Computed values

## Rh8Ir(001) in I4/mmm, film thickness 3.8 Å
r2SCAN+D3(BJ)+SOC results
remark: doubtful: it includes the strain energy of another functional's geometry
surface energy: 3.1 J/m²